compound  case  method  remark  principal ²⁹Si hyperfine value (smallest in size) [MHz]  principal ²⁹Si hyperfine value (middle in size) [MHz]  principal ²⁹Si hyperfine value (largest in size) [MHz]
Si  interstitial Y (Y_i), charge 0, spin 3/2, about Td symmetry, nucleus: Si with 4 Si at 2.33 to 2.35 Å, 4.56 Å from the atom with the most spin, mean of 12 alike  hybrid DFT (HSE06)  the ground state is unsure; probably depends on the cell's size; the isotropic part lacks core polarization  -7.71  -7.83  -7.88